DFT results

Crystal  Case  Functional  Remark  Result
aqueous equilibrium [Au(H2O)2]⁺ + SO3²⁻ ⇌ [Au(SO3)(H2O)]⁻ + H2O  ligand, in any protonation state: sulfite  ωB97M-V/C-PCM//B3LYP-D4 with no outer waters  the same calculation in ωB97M-V/SMD missed its lab check  log10 of the binding constant at 25 °C 32.8
[TiF₃(H₂O)₃]⁺(aq) + F⁻(aq) ⇌ [TiF₄(H₂O)₂](aq) + H₂O  -  r2SCAN-D4/SMD//B3LYP-D4 with 12 explicit outer waters  the same calculation in ωB97M-V/SMD missed its lab check; the method's mean absolute error on like measurements is 1.9 log units  log10 of the binding constant at 25 °C 6.1
conversion of [Pd(H₂O)₄]²⁺ to [Pd(C₂H₈N₂)(H₂O)₂]²⁺ in water with uptake of one C₂H₈N₂ and loss of 2 H₂O  ligand, in any protonation state: ethylenediamine  PBE0-D3(BJ)/SMD//B3LYP-D4 with no outer waters  the same calculation in ωB97M-V/SMD missed its lab check; the method's mean absolute error on like measurements is 8.8 log units  log10 of the binding constant at 25 °C 34.1
[In(H₂O)₆]³⁺(aq) + C₆H₅N₃(aq) ⇌ [In(C₆H₅N₃)(H₂O)₅]³⁺(aq) + H₂O  ligand, in any protonation state: benzotriazole  ωB97M-V/C-PCM//B3LYP-D4 with no outer waters  the same calculation in ωB97M-V/SMD missed its lab check  log10 of the binding constant at 25 °C 2.0
[Fe(C₃H₄N₂)(H₂O)₅]³⁺(aq) + C₃H₄N₂(aq) ⇌ [Fe(C₃H₄N₂)₂(H₂O)₄]³⁺(aq) + H₂O  ligand, in any protonation state: imidazole  PBE0-D3(BJ)/SMD//B3LYP-D4 with 12 explicit outer waters  the same calculation in ωB97M-V/SMD missed its lab check; the method's mean absolute error on like measurements is 2.2 log units  log10 of the binding constant at 25 °C 5.0
the aqueous equilibrium [Ga(H2O)6]³⁺ + C2H2O2S²⁻ ⇌ [Ga(C2H2O2S)(H2O)4]⁺ + 2 H2O  ligand, in any protonation state: thioglycolate  r2SCAN-D4/SMD//B3LYP-D4 with 12 explicit outer waters  the same calculation in ωB97M-V/SMD missed its lab check; the method's mean absolute error on like measurements is 1.9 log units  log10 of the binding constant at 25 °C 14.2
[Cu(H₂O)₄]⁺(aq) + Br⁻(aq) ⇌ [CuBr(H₂O)₃](aq) + H₂O  -  ωB97M-V/SMD//B3LYP-D4 with 12 explicit outer waters plus a DLPNO-CCSD(T) correction found without them  the same calculation in ωB97M-V/SMD missed its lab check; the method's mean absolute error on like measurements is 2.3 log units  log10 of the binding constant at 25 °C 5.4
aqueous-phase conversion of [Cr(H₂O)₆]³⁺ to [CrCl(H₂O)₅]²⁺ by coordination of Cl⁻ and loss of H₂O  -  ωB97M-V/SMD//B3LYP-D4 with 12 explicit outer waters  this method missed its lab check; the method's mean absolute error on like measurements is 1.8 log units  log10 of the binding constant at 25 °C -0.4; standard Gibbs energy of reaction at 25 °C 2.4 kJ/mol
[Au(H₂O)₄]^3+ + CH₂N₅^- <=> [Au(CH₃N₅)(OH)(H₂O)₂]^2+ + H₂O (aqueous)  ligand, in any protonation state: 5-aminotetrazolate  PBE0-D3(BJ)/SMD//B3LYP-D4 with 12 explicit outer waters  the same calculation in ωB97M-V/SMD missed its lab check; the method's mean absolute error on like measurements is 2.2 log units  log10 of the binding constant at 25 °C 16.8
the aqueous equilibrium [Ru(H2O)6]²⁺ + SO4²⁻ ⇌ [Ru(SO4)(H2O)5] + H2O  ligand, in any protonation state: sulfate  ωB97M-V/SMD//B3LYP-D4 with 12 explicit outer waters plus a DLPNO-CCSD(T) correction found without them  the same calculation in ωB97M-V/SMD missed its lab check; the method's mean absolute error on like measurements is 2.3 log units; a structure keeps a stray imaginary mode  log10 of the binding constant at 25 °C 5.0
aqueous complexation reaction [Au(H₂O)₄]³⁺ + SO₄²⁻ = [Au(SO₄)(H₂O)₃]⁺ + H₂O  ligand, in any protonation state: sulfate  PBE0-D3(BJ)/SMD//B3LYP-D4 with 12 explicit outer waters  the same calculation in ωB97M-V/SMD missed its lab check; the method's mean absolute error on like measurements is 2.2 log units  log10 of the binding constant at 25 °C 10.0
binding of C₃H₅NO₂S²⁻ to [Fe(H₂O)₆]³⁺ in water to give [Fe(C₃H₅NO₂S)(H₂O)₃]⁺ and 3 H₂O  ligand, in any protonation state: L-cysteinate  LC-ωPBE-D3(BJ)/SMD//B3LYP-D4 with no outer waters  the same calculation in ωB97M-V/SMD missed its lab check; the method's mean absolute error on like measurements is 8.8 log units; a ligand is largely a radical, so the oxidation state is only formal  log10 of the binding constant at 25 °C 49.6
[Cr(H₂O)₆]^3+ + HO₂^- <=> [Cr(HO₂)(H₂O)₅]^2+ + H₂O (aqueous)  ligand, in any protonation state: peroxide  r2SCAN-D4/SMD//B3LYP-D4 with 12 explicit outer waters  the same calculation in ωB97M-V/SMD missed its lab check; the method's mean absolute error on like measurements is 1.9 log units  log10 of the binding constant at 25 °C 7.7
reaction [Co(H₂O)₆]²⁺ + CH₃O₃S⁻ ⇌ [Co(CH₃O₃S)(H₂O)₅]⁺ + H₂O in aqueous solution  ligand, in any protonation state: methanesulfonate  ωB97M-V/SMD//B3LYP-D4 with 12 explicit outer waters  this method missed its lab check; the method's mean absolute error on like measurements is 1.8 log units  log10 of the binding constant at 25 °C 3.0; standard Gibbs energy of reaction at 25 °C -16.8 kJ/mol
binding of C₃H₂O₄²⁻ to [Al(H₂O)₆]³⁺ in water to give [Al(C₃H₂O₄)(H₂O)₄]⁺ and 2 H₂O  ligand, in any protonation state: malonate  ωB97M-V/C-PCM//B3LYP-D4 with no outer waters  the same calculation in ωB97M-V/SMD missed its lab check  log10 of the binding constant at 25 °C 38.2
aqueous complexation reaction [Al(H₂O)₆]³⁺ + CO₃²⁻ = [Al(HCO₃)(OH)(H₂O)₄]⁺ + H₂O  ligand, in any protonation state: carbonate  ωB97M-V/SMD//B3LYP-D4 with 12 explicit outer waters  this method missed its lab check; the method's mean absolute error on like measurements is 1.8 log units  log10 of the binding constant at 25 °C 9.4; standard Gibbs energy of reaction at 25 °C -53.6 kJ/mol
displacement of one H₂O from [Zn(H₂O)₆]²⁺(aq) by S₂O₃²⁻(aq) to form [Zn(S₂O₃)(H₂O)₅](aq)  ligand, in any protonation state: thiosulfate  r2SCAN-D4/SMD//B3LYP-D4 with 12 explicit outer waters  the same calculation in ωB97M-V/SMD missed its lab check; the method's mean absolute error on like measurements is 1.9 log units  log10 of the binding constant at 25 °C 4.0
reaction [Al(H₂O)₆]³⁺ + C₅HF₆O₂⁻ ⇌ [Al(C₅HF₆O₂)(H₂O)₄]²⁺ + 2 H₂O in aqueous solution  ligand, in any protonation state: hexafluoroacetylacetonate  ωB97M-V/C-PCM//B3LYP-D4 with no outer waters  the same calculation in ωB97M-V/SMD missed its lab check  log10 of the binding constant at 25 °C 14.7
aqueous-phase ligand substitution [Ba(H₂O)₉]²⁺ + C₃H₂O₄²⁻ → [Ba(C₃H₂O₄)(H₂O)₆] + 3 H₂O  ligand, in any protonation state: malonate  r2SCAN-D4/SMD//B3LYP-D4 with no outer waters  the same calculation in ωB97M-V/SMD missed its lab check; the method's mean absolute error on like measurements is 8.8 log units  log10 of the binding constant at 25 °C 7.4
aqueous equilibrium [Au(H2O)2]⁺ + C2O4²⁻ ⇌ [Au(C2O4)(H2O)]⁻ + H2O  ligand, in any protonation state: oxalate  ωB97M-V/SMD//B3LYP-D4 with 12 explicit outer waters plus a DLPNO-CCSD(T) correction found without them  the same calculation in ωB97M-V/SMD missed its lab check; the method's mean absolute error on like measurements is 2.3 log units  log10 of the binding constant at 25 °C 6.3
[Ga(H₂O)₆]^3+ + CH₃O₃S^- <=> [Ga(CH₃O₃S)(H₂O)₅]^2+ + H₂O (aqueous)  ligand, in any protonation state: methanesulfonate  r2SCAN-D4/SMD//B3LYP-D4 with 12 explicit outer waters  the same calculation in ωB97M-V/SMD missed its lab check; the method's mean absolute error on like measurements is 1.9 log units  log10 of the binding constant at 25 °C 0.9
the aqueous equilibrium [Fe(CN)4(H2O)2]²⁻ + CN⁻ ⇌ [Fe(CN)5(H2O)]³⁻ + H2O  ligand, in any protonation state: cyanide  r2SCAN-D4/SMD//B3LYP-D4 with no outer waters  the same calculation in ωB97M-V/SMD missed its lab check; the method's mean absolute error on like measurements is 8.8 log units; a species may have a lower form  log10 of the binding constant at 25 °C 13.4
[Al(H₂O)₆]^3+ + H₃SiO₄^- <=> [Al(H₃SiO₄)(H₂O)₅]^2+ + H₂O (aqueous)  ligand, in any protonation state: silicate  r2SCAN-D4/SMD//B3LYP-D4 with 12 explicit outer waters  the same calculation in ωB97M-V/SMD missed its lab check; the method's mean absolute error on like measurements is 1.9 log units  log10 of the binding constant at 25 °C 3.1
reaction [Ce(H₂O)₈]³⁺ + HO₂⁻ ⇌ [Ce(HO₂)(H₂O)₆]²⁺ + 2 H₂O in aqueous solution  ligand, in any protonation state: peroxide  r2SCAN-D4/SMD//B3LYP-D4 with 12 explicit outer waters  the same calculation in ωB97M-V/SMD missed its lab check; the method's mean absolute error on like measurements is 1.9 log units; Ce's f orbital was held fixed, which can move it by several kJ/mol  log10 of the binding constant at 25 °C 5.8